{"formula": "Zr₄RuPd intermetallic", "sg": "P4/mmm", "case": "neutral V_Ru, simulation box of 24 atoms", "xc": "rVV10", "DOS within ~0.4 eV of EF [states/eV per atom]": 0.830}
{"formula": "SrPb₄Se₅ (strontium lead selenide)", "sg": "Immm", "case": "(010) slab, d_slab = 12.2 Å", "xc": "PET-OMAD-S (machine-learned potential)", "surface formation energy [J/m²]": 0.23}
{"formula": "AgTaO3", "sg": "P4/mbm", "case": "(101) surface, 9.6 Å film", "xc": "GGA-PBEsol", "IP [eV]": 6.42}
{"formula": "As1 Ga1 In4 Sb4", "sg": "Imm2", "xc": "PET-MAD-S 1.6 (machine-learned potential)", "remark": "without LO-TO splitting", "maximum zone-center phonon frequency (no LO-TO splitting) [cm^-1]": 209}